Simulation summary

Within ωB97X-D3(BJ), the transition state for the gas-phase protolysis reaction TaClI4 + HCl → TaCl2I3 + HI (on the singlet potential energy surface) is found to have a H-I distance (forming bond) of 1.82 Å and a H-I Mayer bond order (forming bond) of 0.56.